Calculated properties

[r²SCAN with semicore states] low-density amorphous InGaZnO4 (4.75 g/cm³), In atom (bonded to 5 O at 2.09 to 2.13 Å), defect-free, quenched sample 3 (remark: such values missed their lab check, which had only other elements; a learned potential made the glass): ¹¹⁵In quadrupole coupling C_Q (eQV_zz/h) = 215 MHz